- Ir3Rh3Al2 (Pmmm): optB88-vdW DOS near E_F (about ±0.2 eV) 0.939 states/eV per atom
- Ti6CoNi (P-6m2): r²SCAN DOS near E_F (about ±0.2 eV) 1.346 states/eV per atom
- Hf2InV (#123): PBEsol DOS near E_F (about ±0.2 eV) 1.064 states/eV per atom, mean Fermi velocity ⟨v_F⟩ 2.812 10⁵ m/s
- Rh2RuSn3U3 (#174): r²SCAN DOS near E_F (about ±0.2 eV) 0.912 states/eV per atom, spin polarization near the Fermi level 58.07 %, highest spin magnetic moment among all atomic sites 2.129 μ_B